DFT results

Task: estimate the r²SCAN+rVV10 result for the reaction Mo(PhEt)2 → C16H19Mo* + H* (by C-H scission; Mo(PhEt)2 = bis(ethylbenzene)molybdenum) at a full inhibitor layer of butanethiol (bound by BuSH → C4H9S* + ½ H2; 5.9 per nm²) on bare Mo(110) (1.54 nm² cell) (remark: not checked against measurements; from a constrained structure, not a true saddle; the inhibitors move aside, over an unknown barrier).
Answer: reaction barrier from the adsorbed state 4.70 eV

Task: estimate the RPBE//r²SCAN+rVV10 result for the reaction CH3(g) + H* → CH4(g) (abstraction by a radical) at a surface C atom on H-covered diamond(111) (0.88 nm² surface cell) (remark: r2SCAN+rVV10 missed its lab check on barriers).
Answer: energy barrier measured from the adsorbed state 0.43 eV, saddle-point energy relative to the separated reactants 0.48 eV, Eb,rev referenced to the adsorbed products 0.86 eV and overall kinetic barrier for reaction and desorption (largest cumulative climb between any state and a later one) 0.48 eV

Q: What does HSE06-D3(BJ)//r²SCAN+rVV10 give for the reaction Si-H* + TiI4 → Si-I* + TiHI3 on Si(100)-(2×1), with one H on each dimer atom (1.18 nm² cell) (remark: r2SCAN+rVV10 missed its lab check on barriers)?
A: The reaction barrier from the adsorbed state is 0.87 eV and the ETS − E(separated reactants) is 0.07 eV.

Task: estimate the RPBE//r²SCAN+rVV10 result for the reaction CH3* + H* → CH4(g) (recombinative desorption) at an atom of a step's edge and the lower terrace's nearest (Si-CH3 and C-H) on 4H-polytype SiC, (000-1) surface with bilayer steps, remaining dangling bonds terminated by H (2.62 nm² surface cell) (remark: r2SCAN+rVV10 missed its lab check on barriers; a state with two lone dangling bonds may have a lower, spin-polarized form).
Answer: Ea 3.10 eV, Eb,rev referenced to the adsorbed products 0.48 eV and overall kinetic barrier for reaction and desorption (largest cumulative climb between any state and a later one) 3.10 eV

Q: What does RPBE//r²SCAN+rVV10 give for the reaction HfCl4 → HfCl3* + Cl* (dissociative adsorption) on bare α-quartz SiO2(0001), closed by siloxane bridges (1.44 nm² surface cell) (remark: r2SCAN+rVV10 missed its lab check on barriers; a lower path may exist; may be largely strain; the saddle may be that of another motion)?
A: The energy barrier measured from the adsorbed state is 4.36 eV, the saddle-point energy relative to the separated reactants is 4.60 eV, the reverse barrier is 0.60 eV and the overall barrier height, largest energy difference between any state and a later, higher one is 4.60 eV.

Q: What does RPBE//r²SCAN+rVV10 give for the ligand transfer F* + SiCl4 → Cl* + SiFCl3, which hands Cl to a top In atom (originally bonded to 6 F) on (01-12) surface of InF3 (1.17 nm² surface cell) (remark: r2SCAN+rVV10 missed its lab check on barriers)?
A: The energy barrier from the adsorbed state is 0.54 eV, the transition-state energy vs. reactants at infinite separation is 0.91 eV, the reverse barrier height referenced to the adsorbed products is 1.04 eV and the overall barrier height with desorption, max(Ej − Ei) for state j after state i is 0.91 eV.

Task: estimate the RPBE//r²SCAN+rVV10 result for the reaction Mg(C5H5)2(g) → MgC5H5* + C5H5* (dissociative adsorption; MgC5H5 goes to the P atom and C5H5 to the Ga atom) at two bonded surface atoms (bare Ga and bare P) on clean (110) surface of GaP (1.25 nm² surface cell) (remark: r2SCAN+rVV10 missed its lab check on barriers; the saddle covers only part of the step).
Answer: energy barrier measured from the adsorbed state 0.73 eV, saddle-point energy relative to the separated reactants 0.96 eV, reverse barrier 0.29 eV and overall barrier height, largest energy difference between any state and a later, higher one 0.96 eV

Task: estimate the HSE06-D3(BJ)//r²SCAN+rVV10 result for the reaction O-H* + Ti(NMe2)4 → O-Ti(NMe2)3* + HNMe2 (Ti(NMe2)4 = tetrakis(dimethylamido)titanium) on amorphous Al2O3 film surface with an areal OH density of 7.2/nm² (1.11 nm² supercell) (remark: r2SCAN+rVV10 missed its lab check on barriers; one patch of a glass that a learned potential made; other bonds change too; the slab has a lower form).
Answer: reaction barrier from the adsorbed state 0.38 eV and ETS − E(separated reactants) -1.19 eV

Task: estimate the RPBE//r²SCAN+rVV10 result for the etch step (*N)2Si(OH)2 + H2O(g) → (*N)Si(OH)3 + *NH (H2O breaking the Si-N back bond; once the site has reacted with 1 H2O; the site also has a dative bond to *NH2) on β-phase Si3N4(0001) with mixed surface termination, 6.0 NH2 plus 6.0 NH per nm² (1.50 nm² surface cell) (remark: r2SCAN+rVV10 missed its lab check on barriers; a higher saddle may lie on the way; a lower path may exist).
Answer: energy barrier from the adsorbed state 1.46 eV and transition-state energy vs. reactants at infinite separation 1.20 eV

Q: What does HSE06-D3(BJ)//r²SCAN+rVV10 with a CCSD(T) cluster correction give for the reaction Si-H* + MoO2Cl2 → Si-MoO2Cl* + HCl (ligand exchange on a hydrogen-ended surface) on dimerized Si0.5Ge0.5(100)-2×1 with one H adsorbed at each end of every dimer (1.22 nm² surface cell) (remark: not checked against measurements; one random arrangement of the alloy)?
A: The energy barrier measured from the adsorbed state is 1.38 eV, the Eb,rev referenced to the adsorbed products is 0.70 eV and the overall kinetic barrier for reaction and desorption (largest cumulative climb between any state and a later one) is 1.38 eV.

Task: estimate the rev-vdW-DF2//r²SCAN+rVV10 result for the reaction O-H* + Sn(iPr)(NMe2)3 → O-Sn(iPr)(NMe2)2* + HNMe2 (first ligand exchange) on hydroxylated wz-ZnO(0001) with 5.6 bridging OH per nm² (1.08 nm² surface cell) (remark: r2SCAN+rVV10 missed its lab check on barriers; the polar slab has an unscreened field).
Answer: energy barrier measured from the adsorbed state 0.11 eV, saddle-point energy relative to the separated reactants -1.58 eV, Eb,rev referenced to the adsorbed products 0.40 eV and overall kinetic barrier for reaction and desorption (largest cumulative climb between any state and a later one) 0.59 eV

Q: What does RPBE//r²SCAN+rVV10 give for the etch step HCl(g) → Cl (on 4 Cu) + H (on 2 Cu) (HCl breaking its H-Cl bond) on bare copper (100) facet (1.01 nm² surface cell) (remark: not checked against measurements; a lower path may exist)?
A: The energy barrier from the adsorbed state is 0.20 eV, the transition-state energy vs. reactants at infinite separation is 0.36 eV, the reverse barrier is 1.15 eV and the maximum energy climb along the reaction path, from any state to a later one is 0.36 eV.

Q: What does HSE06-D3(BJ)//r²SCAN+rVV10 give for the reaction O-Hf(NEtMe)3* + H2O → O-Hf(NEtMe)2(OH)* + HNEtMe (co-reactant's ligand exchange; following O-H* + Hf(NEtMe)4 → O-Hf(NEtMe)3* + HNEtMe; the grafted Hf is bonded to two O and one OH of the surface) on hydroxylated m-HfO2(001) (7.6 bridging OH nm⁻²) (1.06 nm² surface cell) (remark: r2SCAN+rVV10 missed its lab check on barriers; a higher saddle may lie on the way; the barrier may be largely the molecule's release from another site)?
A: The energy barrier measured from the adsorbed state is 0.91 eV, the saddle-point energy relative to the separated reactants is 0.02 eV and the Eb,rev referenced to the adsorbed products is 1.06 eV.

Task: estimate the rev-vdW-DF2//r²SCAN+rVV10 result for the etch step (*Ge)2(*GeCl)GeCl + Br2(g) → (*Ge)2GeBrCl + *GeBrCl (Br2 breaking the Ge-Ge dimer bond) on Ge(100)-(2×1), with one Cl on each dimer atom (1.28 nm² cell) (remark: r2SCAN+rVV10 missed its lab check on barriers; a lower path may exist).
Answer: activation energy Ea with respect to the adsorbed reactant state 0.29 eV, relative TS energy (separated reactants = 0) 0.07 eV, reverse barrier 1.12 eV and ΔE‡_overall (maximum of Ej − Ei with state j after state i) 0.29 eV

Q: What does r²SCAN+rVV10 give for the reaction O-H* + In(NMe2)3 → O-In(NMe2)2* + HNMe2 (first ligand exchange) on bixbyite In2O3(111) ALD starting surface with 3.4 bridging hydroxyls (OH) per nm² (1.78 nm² surface cell) (remark: this method missed its lab check on barriers; no saddle was found; the barrier from the intact adsorbed state is unknown; the path is probably at a poor site)?
A: The reaction barrier referenced to the starting point of the path is 0.00 eV and the overall kinetic barrier for reaction and desorption (largest cumulative climb between any state and a later one) is 0.77 eV.

Q: What does r²SCAN+rVV10 give for the reaction [C5H4N]* + Mo(PhEt)2 → [C5H4N]Mo(PhEt)* + PhEt (Mo(PhEt)2 = bis(ethylbenzene)molybdenum) at a full inhibitor layer of pyridine (bound by pyridine → C5H4N* + ½ H2; 4.7 per nm²) on clean (110) surface of tungsten (1.48 nm² supercell) (remark: not checked against measurements; from a constrained structure, not a true saddle)?
A: The reaction barrier from the adsorbed state is 5.10 eV.

Task: estimate the rev-vdW-DF2//r²SCAN+rVV10 result for the reaction GeH4(g) → GeH3* + H* (dissociative adsorption) at the two atoms of one dimer (bare Si and bare Si) on Si0.25Ge0.75 (001) surface, 2×1 reconstruction, no adsorbates (2.51 nm² surface cell) (remark: r2SCAN+rVV10 missed its lab check on barriers; one random arrangement of the alloy).
Answer: energy barrier measured from the adsorbed state 0.37 eV, saddle-point energy relative to the separated reactants 0.06 eV and reverse barrier 2.11 eV

Q: What does ωB97M-V//r²SCAN+rVV10 give for the reaction GaCl3(g) → GaCl2* + Cl* (dissociative adsorption; GaCl2 goes to the N rest atom and Cl to the Ga adatom) at an adatom and the nearest rest atom (bare Ga and bare N) on 2×2 Ga adatom structure of clean GaN(000-1) (1.05 nm² surface cell) (remark: r2SCAN+rVV10 missed its lab check on barriers)?
A: The energy barrier measured from the adsorbed state is 0.41 eV, the saddle-point energy relative to the separated reactants is -4.40 eV and the reverse barrier is 0.65 eV.

Q: What does RPBE//r²SCAN+rVV10 give for the reaction SiHCl3(g) → SiHCl2* + Cl* (dissociative adsorption) at the two atoms of one dimer (bare Si and bare Si) on otherwise H-covered Si0.75Ge0.25(001)-2×1, strained to the lattice of Si (−1.0%) (2.36 nm² cell) (remark: r2SCAN+rVV10 missed its lab check on barriers; one random arrangement of the alloy)?
A: The energy barrier measured from the adsorbed state is 0.30 eV, the saddle-point energy relative to the separated reactants is 0.47 eV, the reverse barrier is 1.95 eV and the overall barrier height, largest energy difference between any state and a later, higher one is 0.47 eV.

Q: What does r²SCAN+rVV10 give for the reaction O-H* + PH2(tBu) → O-PH(tBu)* + H2 (PH2(tBu) = (tert-butyl)phosphine) on amorphous Si2N2O substrate exposing 1.7 NH2, 3.4 OH and 3.4 NH sites per square nanometer (1.18 nm² supercell) (remark: this method missed its lab check on barriers; its edge-sharing tetrahedra may be unusually reactive; one patch of a glass that a learned potential made; the slab has a lower form)?
A: The reaction barrier from the adsorbed state is 2.53 eV and the ETS − E(separated reactants) is 1.99 eV.

Q: What does r²SCAN+rVV10 give for the reaction Hf(MeCp)2Me2 → Hf(MeCp)2Me* + Me* (Hf(MeCp)2Me2 = dimethylbis(methylcyclopentadienyl)hafnium) on clean (111) surface of platinum (1.07 nm² supercell) (remark: this method missed its lab check on barriers; a lower, reacted state exists; its electronic state is in doubt)?
A: The reaction barrier from the adsorbed state is 0.31 eV.

Task: estimate the r²SCAN+rVV10 result for the reaction O-H* + InCl3 → O-InCl2* + HCl (first ligand exchange) on a-InGaZnO4 surface with an areal OH density of 6.9 × 10¹⁴ cm⁻² (1.16 nm² supercell) (remark: this method missed its lab check on barriers; a lower path may exist; one patch of a glass that a learned potential made).
Answer: reaction barrier with respect to the adsorbed initial state 1.33 eV, relative energy of the TS (separated reactants = 0) -1.00 eV, reverse activation barrier Ea,r with respect to the adsorbed products 0.05 eV and overall kinetic barrier (largest E_later − E_earlier over all pairs of states, counting desorption) 1.70 eV

Task: estimate the rev-vdW-DF2//r²SCAN+rVV10 result for the reaction Mo(NMe2)4 → Mo(NMe2)3* + NMe2* (Mo(NMe2)4 = tetrakis(dimethylamido)molybdenum) on clean (0001) surface of ruthenium (1.01 nm² supercell) (remark: r2SCAN+rVV10 missed its lab check on barriers; a structure isn't fully relaxed; crowded by its periodic images; the path was followed in a higher electronic state).
Answer: reaction barrier from the adsorbed state 0.33 eV and ETS − E(separated reactants) -3.40 eV

Task: estimate the r²SCAN+rVV10 result for the reaction Ru(tmm)(CO)3 → Ru(tmm)(CO)2* + CO* (Ru(tmm)(CO)3 = tricarbonyl(trimethylenemethane)ruthenium) at a full inhibitor layer of butanal (bound by butanal → C4H7O* + ½ H2; 5.6 per nm²) on pristine (100) surface of TiN (1.78 nm² supercell) (remark: not checked against measurements; a higher saddle may lie on the way; from a constrained structure, not a true saddle; its electronic state is in doubt; the inhibitors move aside, over an unknown barrier).
Answer: reaction barrier from the adsorbed state 2.59 eV